* Al2 Bi1 Sb1(110) slab (space group #122), 4.4 Å film: TASK ionization potential 5.11 eV
* Bi2 Ge1 Se5 Sn1(010) slab (space group #8), 8.7 Å film: DFT (PBEsol) ionization potential 4.66 eV